DFT results

Compound & Case & Functional & Remark & Energy of attraction between the defect and the domain wall (negative if they repel) [eV] \\
\hline
La in place of Hf paired with a vacancy of O at the 180° domain wall on (010) in polar orthorhombic (Pca21) Hf0.5Zr0.5O2 & with the tetragonal pattern reversed and the polar layers in register, which is locally Pbca, cations ordered in planes that alternate along c, charge +1, defect at (0, 0, 0) and (0.25, -0.25, 0.25) of the non-polar parent's cell, 3-fold O site, one defect per 53 Å² of wall & r2SCAN+rVV10 & not checked against measurements; the defect's form is only metastable; a lower form, in which an atom hops or much of the host moves, isn't counted; uncorrected for its images' field, which can attract the wall & 0.070 \\